First-principles data

A surface O atom (bonded to Si, and to Ga of the adsorbate; 0.3 Å below the adsorbate-free surface's top heavy atom) beside the adsorbed product of the step O-GaEt2* → O-GaHEt* + CH2=CH2 (earlier: GaEt3 binds at O-H and loses Et as C2H6) on α-cristobalite SiO2(101) with 4.9 single silanols per nm² (coverage 0.61 per nm²) was studied in r²SCAN on r²SCAN+rVV10 geometries (remark: the product may have lower forms), where its ground-state QTAIM charge of O equals -1.50 e and its QTAIM charge of O in the presence of the core hole, including the hole's charge equals -0.84 e.
Within r²SCAN+rVV10, a parallel-plate capacitor of wurtzite-type AlN(0001) with both V(111) plates grounded (8 cation planes thick, bcc V strained to fit the film, abrupt single-domain model, planes counted from the interface that the polarization points away from) (remark: not checked against measurements; an electrode reconstructed) is found to have an out-of-plane polar off-centering of cations relative to anions in cation plane 7 of 0.59 Å and an out-of-plane polar off-centering of cations relative to anions in cation plane 8 of 0.62 Å.
a free-standing (101) film of 5 cation layers cut from tetragonal (P42/nmc) HfO2 (indexed on a 3.6 × 3.6 × 5.2 Å cell, with 1 NH3 taken up on each face per 45 Å² cell) was studied in r²SCAN+rVV10 (remark: not checked against measurements; the bare film is only metastable; it may have no barrier to the lower form; sensitive to the arrangement of H; only metastable), where its IE shift vs. bare film (from bulk E_v, avg. of both faces) equals -1.39 eV.
Within HSE06 on r²SCAN+rVV10 geometries, rock salt AlN with Ca on 25% of the cation sites and Sn on 25% of the cation sites (stress-free, one quasi-random Al24Ca12Sn12N48 cell) (remark: the same calculation in r2SCAN+rVV10 missed its lab check) is found to have an energy relative to the wurtzite phase of 243.5 meV per formula unit.
Intact adsorbed EtOH on fluorinated (101) surface of anatase TiO2 carrying 5.2 terminal (singly bonded) and 5.2 bridging F per nm² (coverage 0.86 per nm²) was studied in r²SCAN on r²SCAN+rVV10 geometries, where its E_vac(with adsorbate) − E_vac(without adsorbate) equals -0.97 eV.
Within r²SCAN molecular dynamics, the recoil ejection of S from the surface of initially adsorbate-free Ru(0001) slab with S added at an areal density of 1.3 nm⁻² (kick along the outward normal to the S atom, which has 3 S-Ru bonds to the surface and is outermost, 0.76 nm² cell at 0 K, one trajectory after a recoil of 6.482 eV) is found to have a pull-back force on S at 8.76 fs of 3.81 eV/Å, a pull-back force on S at 19.39 fs of 3.82 eV/Å, a pull-back force on S at 33.94 fs of 2.26 eV/Å, a pull-back force on S at 51.18 fs of 1.14 eV/Å and a pull-back force on S at 80.8 fs of 0.42 eV/Å.
Within PBEsol on HSE06 geometries, a vacancy on the Al sublattice adjacent to Al-site Ga in α-Al2O3 (charge -2, spin 1/2, about C1 symmetry, nucleus: Al with 6 O at 1.83 to 1.96 Å, 1.86 Å from the atom with the most spin) (remark: the isotropic part lacks core polarization) is found to have an isotropic hyperfine parameter a for ²⁷Al of -19.1 MHz and an axial part b of the aluminum-27 hyperfine interaction (A∥ = A_iso + 2b) of 0.92 MHz.